First-principles data

compound & space group & case & theory & remark & result \\
\hline
MoSi2 & I4/mmm & dissolved Al, rich limits set by the pure elements or spontaneous vacancies, ignoring other compounds & RPBE on r²SCAN geometries & the same calculation in r2SCAN missed its lab check; may not be converged with the cell's size; this route is in doubt & equilibrium E_a for Si-vacancy-assisted diffusion from the ground-state site, Mo-rich 2.13 eV; equilibrium activation energy for diffusion by the Si vacancy mechanism, relative to its most stable site (Si-rich limit) 2.82 eV \\
TaSi2 & P6222 & dissolved Cu, rich limits set by the pure elements or spontaneous vacancies, ignoring other compounds & RPBE on r²SCAN geometries & the same calculation in r2SCAN missed its lab check & equilibrium E_a for Si-vacancy-assisted diffusion from the ground-state site, Ta-rich 2.22 eV; equilibrium activation energy for diffusion by the Si vacancy mechanism, relative to its most stable site (Si-rich limit) 2.89 eV \\
CoSi2 & Fm-3m, #225 & Na dissolved, element-rich limits at μ_i = μ_i(pure element) or where a vacancy formation energy reaches zero, other compounds neglected & RPBE on r²SCAN geometries & the same calculation in r2SCAN missed its lab check; this route is in doubt & equilibrium E_a for Si-vacancy-assisted diffusion from the ground-state site, Co-rich 1.98 eV; equilibrium activation energy for diffusion by the Si vacancy mechanism, relative to its most stable site (Si-rich limit) 2.82 eV \\
NiSi & Pnma, #62 & Na dissolved, element-rich limits at μ_i = μ_i(pure element) or where a vacancy formation energy reaches zero, other compounds neglected & optB86b-vdW on r²SCAN geometries & the same calculation in r2SCAN missed its lab check & equilibrium E_a for Si-vacancy-assisted diffusion from the ground-state site, Ni-rich 2.18 eV; equilibrium activation energy for diffusion by the Si vacancy mechanism, relative to its most stable site (Si-rich limit) 3.17 eV \\
WSi2 & I4/mmm, #139 & Al dissolved, element-rich limits at μ_i = μ_i(pure element) or where a vacancy formation energy reaches zero, other compounds neglected & PBEsol on r²SCAN geometries & the same calculation in r2SCAN missed its lab check; may not be converged with the cell's size; this route is in doubt & equilibrium E_a for Si-vacancy-assisted diffusion from the ground-state site, W-rich 2.44 eV; equilibrium activation energy for diffusion by the Si vacancy mechanism, relative to its most stable site (Si-rich limit) 3.11 eV \\
TiSi2 & Fddd, #70 & Ge dissolved, element-rich limits at μ_i = μ_i(pure element) or where a vacancy formation energy reaches zero, other compounds neglected & PBEsol on r²SCAN geometries & the same calculation in r2SCAN missed its lab check & equilibrium E_a for Si-vacancy-assisted diffusion from the ground-state site, Ti-rich 2.43 eV; equilibrium activation energy for diffusion by the Si vacancy mechanism, relative to its most stable site (Si-rich limit) 3.43 eV \\